Computed values

1. RuCo2GeSi2 in P4mm: PET-OMat-S (machine-learned potential) lowest optical phonon at the zone centre (negative if imaginary) 78.01 cm⁻¹
2. Ti2Rh3Cu in P-3m1, No. 164, (10-10) slab, 11.1 Å film: HSE06 density of states within about 0.2 eV of the Fermi level 0.418 states/eV per atom
3. Sc2CuAuGa2 in Pmc21, No. 26: PET-MAD-S 1.6 (machine-learned potential) bulk modulus 95 GPa
4. BaAgInP2 in C2/m, No. 12, (100) slab, 12.9 Å film: PBEsol surface energy 0.38 J/m²
5. BaInP in Pnma: PBEsol volume 29.1 Å³ per atom
6. Fe4CoGe2 in R-3m, No. 166: r2SCAN+rVV10 density of states within about 0.4 eV of the Fermi level 0.567 states/eV per atom, spin polarisation near the Fermi level -35.32 %, largest spin moment on one atom 2.759 μB
7. Bi3AsS6 in Cmc21: HSE06 lattice constant a 10.89 Å, lattice constant b 13.70 Å, lattice constant c 7.086 Å
8. pentatitanium trisilicide in P63/mcm, No. 193, yttrium substituting for titanium (YTi) (8-fold site), 1 in 20: PBEsol density of states within about 0.4 eV of the Fermi level 0.735 states/eV per atom
9. Ti3Pd5 in Ibam, No. 72, neutral carbon interstitial (C_i), 32-atom cell, Pd-rich: r²SCAN formation energy 0.07 eV
10. Ni4SnSiO8 in F-43m: PBEsol+SOC magnetic moment 0.57 μB per atom
11. ScCuOS in P4/nmm, No. 129, (101) slab, 6.6 Å film: HISS ionization energy 5.25 eV
12. Y2Pd3Pt3Si in P1, No. 1: r²SCAN density of states within about 0.4 eV of the Fermi level 0.296 states/eV per atom
13. aluminium tetraoxycarbide in Cmc21, No. 36, indium substituting for aluminum (InAl) (site 2 of 3), 1 in 24: r2SCANh computed widest gap near the Fermi level 4.753 eV, computed gap between filled and empty levels 4.753 eV
14. ordered FrBr0.8I0.2 in Immm, No. 71, (100) slab, 7.9 Å film: HSEsol computed band gap 4.06 eV
15. InSbO3, germanium substituting for indium (GeIn) in a sheet, 1 in 6: HSE06 ionization energy 3.32 eV
16. dicalcium manganate in Pbam, No. 55, (010) slab, 4.6 Å film: PBEsol surface energy 1.66 J/m²
17. TiCu2Al in Fm-3m: HSE12s density of states within about 0.4 eV of the Fermi level 0.320 states/eV per atom
18. Ca2Al3Si4 in P21, No. 4, neutral aluminum-site vacancy (VAl) (7-fold site), 36-atom cell: r2SCAN-L density of states within about 0.4 eV of the Fermi level 0.331 states/eV per atom
19. ferroelectric LiNbO3 in R3c, Te substituting for Nb, 12.5% Te: TM computed widest gap near the Fermi level 2.050 eV, computed gap between filled and empty levels 0.000 eV; vs experiment: LiNbO3 (R3c): optical gap 3.72 eV (single crystal, undoped)
20. titanium(II) bromide in C2/m, No. 12, 2D form, 3 layers: r2SCAN+rVV10+SOC computed smallest direct gap 0.353 eV
21. AgCuHgGeS4 in I-4, No. 82, platinum substituting for copper (PtCu), 1 in 4: LDA (remark: doubtful) net spin moment of the cell 0.005 μB, largest spin moment on one atom 0.002 μB
22. Ga5Al2N5P2 in P1, No. 1, neutral gallium on the aluminum site (GaAl) (3-fold site), 28-atom cell, from the pure elements: AM05 (remark: doubtful: it includes the strain energy of another functional's geometry) formation energy 1.26 eV
23. Nb4InC2Se in P-6m2, No. 187: r²SCAN lattice constant a 3.276 Å, lattice constant c 13.17 Å, density 7.996 g/cm³, mean distance to the nearest neighbour 2.369 Å, shortest distance between two atoms 2.192 Å
24. Hf6Zr2Mn in P-62m, No. 189, yttrium substituting for zirconium (YZr), 1 in 6: HSE06 (remark: doubtful: it includes the strain energy of another functional's geometry) substitution energy 0.62 eV
25. Zr8N2O in C2/m, No. 12, (010) slab, 7.6 Å film: HSE12s computed band gap 0.00 eV
26. Zr2PtPdGa2 in P-6m2, (11-20) surface, 6.7 Å film: PBEsol density of states within about 0.2 eV of the Fermi level 0.845 states/eV per atom
27. Ba2Ag4InSn3 in P-4m2: r²SCAN lattice constant a 4.820 Å, lattice constant c 11.53 Å
28. W6Mo in C2/m, (100) surface, 9.0 Å film: r²SCAN surface energy 3.70 J/m²
29. V8W5 in R-3m, No. 166, neutral tungsten-site vacancy (v_W) (6-fold site), 52-atom cell: r²SCAN mean outward shift of the defect site's first shell of neighbours -0.241 Å, largest shift of a host atom 0.269 Å
30. TiTa5Ni2 in P-4m2, No. 115: PET-OMat-S (machine-learned potential) volume 16.2 Å³ per atom
31. Rb2AgRhCl6 in P-3m1, No. 164: PET-OMat-S+D3(BJ) (machine-learned potential) shear modulus (Hill average) 3.83 GPa, Young's modulus (Hill average) 10.51 GPa, elastic constant C11 32.18 GPa, elastic constant C12 10.31 GPa, elastic constant C13 4.53 GPa, elastic constant C33 22.08 GPa
32. magnesium monoxide in Ibam, No. 72: B1WC computed widest gap near the Fermi level 4.598 eV, computed gap between filled and empty levels 4.598 eV; vs experiment: MgO (Fm-3m): band gap 7.7 eV (approximate)